## La8Ir3PdAu4 [R-3m], neutral Pd-on-Au antisite (site 1 of 2), 32-atom cell, from the pure elements
r2SCAN results
E$_f$: 0.17 eV

## TiSn3NbS10 [P3m1], neutral Ti-on-Sn antisite (site 2 of 3), 45-atom cell, from the pure elements
SOGGA results
remark: doubtful: it includes the strain energy of another functional's geometry
E$_f$: -1.95 eV

## AlIn$_2$PSb$_2$ [P3m1, trigonal], neutral Al$_{In}$ center (site 4 of 4), 48-atom supercell, elemental reference states
r2SCAN results
E$_f$: -0.38 eV

## Pt$_2$RhMg$_3$ [P$\bar{3}$m1, trigonal], neutral Pt$_{Mg}$ center (next to 7 Pt and 1 Rh), 48-atom supercell, elemental reference states
rev-vdW-DF2 results
remark: doubtful: it includes the strain energy of another functional's geometry
E$_f$: 1.69 eV

## GaSc$_3$N [Pm$\bar{3}$m, cubic], neutral V$_{N}$ center, 35-atom supercell, elemental reference states
PET-OMAD-S (machine-learned potential) results
E$_f$: 5.12 eV

## In$_6$SrBa$_4$ [P$\bar{6}$m2, hexagonal], neutral V$_{In}$ center (10-fold site), 33-atom supercell, elemental reference states
rMS-RPBEl results
remark: doubtful: it includes the strain energy of another functional's geometry
E$_f$: 1.17 eV

## Ti$_2$PbBaO$_6$ [Amm2, orthorhombic], neutral Pb$_{Ti}$ center, 30-atom supercell, elemental reference states
BEEF-vdW results
remark: doubtful: it includes the strain energy of another functional's geometry
E$_f$: 8.35 eV

## Pd$_4$Nb [I4/m, tetragonal], neutral V$_{Pd}$ center, Nb-rich environment, 40 atoms per supercell
PBEsol results
E$_f$: 1.45 eV

## Fe$_2$LaBa$_3$O$_9$ [P$\bar{3}$m1, trigonal], neutral V$_{Ba}$ center (12-fold site), 30-atom supercell, elemental reference states
MS0 results
remark: doubtful: it includes the strain energy of another functional's geometry
E$_f$: 7.64 eV

## ZrMg$_{14}$Ca [P4/mmm, tetragonal], neutral V$_{Mg}$ center (site 1 of 5), 32-atom supercell, elemental reference states
PBEsol results
E$_f$: 1.05 eV

## InPt$_4$Ba [F$\bar{4}$3m, cubic], neutral He$_{i}$ center, 24-atom supercell, elemental reference states
MACE-MPA-0 (machine-learned potential) results
remark: doubtful
E$_f$: 0.33 eV

## Cu$_2$Pt$_3$La [P6/mmm, hexagonal], neutral Pt$_{i}$ center, 36-atom supercell, elemental reference states
r2SCAN+SOC results
remark: doubtful: it includes the strain energy of another functional's geometry
E$_f$: 1.00 eV

## ZnCuPt$_2$ [R$\bar{3}$m, rhombohedral], neutral V$_{Pt}$ center, 36-atom supercell, elemental reference states
PBEsol results
remark: doubtful: it relaxed to a cell whose proportions differ from the given one's by over 8%
E$_f$: 1.74 eV

## MoTiSiC$_3$ [P3m1, trigonal], neutral V$_{Ti}$ center (site 2 of 2), 48-atom supercell, elemental reference states
PBEsol results
E$_f$: 5.45 eV

## Ni2CuSb [Fm-3m], neutral Ni vacancy, 32-atom cell, from the pure elements
r2SCAN results
E$_f$: -0.10 eV

## Ni$_4$CaSb$_2$ [P4$_2$/mnm, tetragonal], neutral H$_{i}$ center, 28-atom supercell, elemental reference states
BLYP results
remark: doubtful: it includes the strain energy of another functional's geometry
E$_f$: 0.06 eV